Sr2Cu3InO7 in Pmmm, +2% [001] uniaxial strain by PET-MAD-S 1.6 (machine-learned potential) → energy difference ΔE with respect to the unstrained lattice 2.343 meV per atom, σ (uniaxial, tension positive) 2.996 GPa
HfTiZr2O8 in P-42m, -2% [001] uniaxial strain by PBEsol → energy difference ΔE with respect to the unstrained lattice 4.628 meV per atom, σ (uniaxial, tension positive) -7.060 GPa
Zn2AsBr in P2, +1.6% biaxial strain in the (001) plane, other dimensions held by PET-MAD-S 1.6+D3(BJ) (machine-learned potential) → energy difference ΔE with respect to the unstrained lattice 2.914 meV per atom, average in-plane normal stress (+ tensile, − compressive) 1.231 GPa
monoclinic ZrO2 in P21/c, (010) plane strained biaxially by -1.5% by rigid-ion Morse (force field) → energy difference ΔE with respect to the unstrained lattice 4.319 meV per atom, average in-plane normal stress (+ tensile, − compressive) -4.194 GPa
GeTi3O8 in P312, -4.5% [0001] uniaxial strain by PBEsol → energy difference ΔE with respect to the unstrained lattice 10.27 meV per atom, σ (uniaxial, tension positive) -3.063 GPa
Ru3WO8 in R-3, (0001) plane strained biaxially by +1.6% by PET-OMAD-S (machine-learned potential) → energy difference ΔE with respect to the unstrained lattice 7.669 meV per atom, average in-plane normal stress (+ tensile, − compressive) 7.698 GPa
TaNbAsP in Pc, (010)-plane biaxial strain: +1.6%, cell clamped out of plane by MACE-MPA-0 (machine-learned potential) → energy difference ΔE with respect to the unstrained lattice 11.88 meV per atom, average in-plane normal stress (+ tensile, − compressive) 6.773 GPa
α-quartz SiO2, (0001)-plane biaxial strain: +3%, cell clamped out of plane by PET-OMat-S+D3(BJ) (machine-learned potential) → energy difference ΔE with respect to the unstrained lattice 6.951 meV per atom, average in-plane normal stress (+ tensile, − compressive) 2.792 GPa
Ag3SnP7 in P21/m, (001) plane strained biaxially by +3% by r²SCAN (remark: doubtful) → energy difference ΔE with respect to the unstrained lattice 16.43 meV per atom
Al2B3N5 in Cm, (001) plane strained biaxially by -1.5% by PBE → energy difference ΔE with respect to the unstrained lattice 7.364 meV per atom, average in-plane normal stress (+ tensile, − compressive) -8.185 GPa
Ga4PAs3 in Pc, +2% biaxial strain in the (010) plane by GFN1-xTB (tight binding) → energy difference ΔE with respect to the unstrained lattice 6.788 meV per atom, average in-plane normal stress (+ tensile, − compressive) 2.266 GPa
GaAl3As4 in Pm, shear strain of +2.25% between the [001] and [100] directions by GFN1-xTB (tight binding) → energy difference ΔE with respect to the unstrained lattice 0.801 meV per atom, tangential stress 0.513 GPa